a-Si0.33As0.09Te0.58 / r2SCAN with HSE06's shift (remark: a learned potential made the glass) / n (λ = 1550 nm) 3.056
amorphous Sb31As18Ge10S41 / r2SCAN with HSE06's shift (remark: a learned potential made the glass) / n (λ = 1550 nm) 3.454
a-Ag0.13Te0.6S0.27 / r2SCAN with HSE06's shift (remark: a learned potential made the glass) / n (λ = 1550 nm) 4.621
a-Ge0.35As0.26S0.39 / r2SCAN with HSE06's shift (remark: a learned potential made the glass) / n (λ = 1550 nm) 3.221